DFT results

compound	functional	heat of formation [eV atom⁻¹]
orthorhombic CoLa2O4	r²SCAN	-3.0